Calculated properties

According to ωB97X-D3(BJ), gaseous PHCl⁺ (singlet, cation of: chlorohydridophosphorus) has a d(P–H) of 1.426 Å, a d(P–Cl) of 1.921 Å and a Cl-P-H bond angle of 97 degrees.
According to ωB97X-D3(BJ), gaseous PH2Cl⁺ (doublet, cation of: chlorophosphine) has a center-to-ligand P-H separation of 1.406 Å, a d(P–Cl) of 1.928 Å, a Cl-P-H bond angle of 111 degrees and a H-P-H bond angle of 111 degrees.
At the ωB97X-D3(BJ) level, gaseous PH2I⁺ (doublet, cation of: iodophosphine) shows a center-to-ligand P-H separation of 1.405 Å, a d(P–I) of 2.291 Å, a H-P-H bond angle of 108 degrees and a H-P-I bond angle of 110 degrees.
According to ωB97X-D3(BJ), gaseous PH2Et⁺ (doublet, cation of: ethylphosphine) has a center-to-ligand P-H separation of 1.403 Å, a center-to-ligand P-C separation of 1.794 Å, a minimum C-P-H angle of 113 degrees, a largest C–P–H bond angle of 114 degrees and a H-P-H bond angle of 108 degrees.
At the ωB97X-D3(BJ) level, gaseous PHF2⁺ (doublet, cation of: difluorophosphine) shows a d(P–H) of 1.422 Å, a center-to-ligand P-F separation of 1.511 Å, a F-P-F bond angle of 109 degrees and a F-P-H bond angle of 108 degrees.